First-principles data

Q: What does PBEsol give for Li4SnS4 (lithium orthothiostannate) in I-42m, tetragonal?
A: The static k value is 9.